At the HSE06 hybrid DFT level, a (010)-oriented intermetallic MgAuAg3 surface in Cmcm, No. 63 (thickness t = 10.4 Å) shows a density of electronic states g(E) within roughly 0.2 eV on either side of the Fermi level of 0.246 states/eV per atom.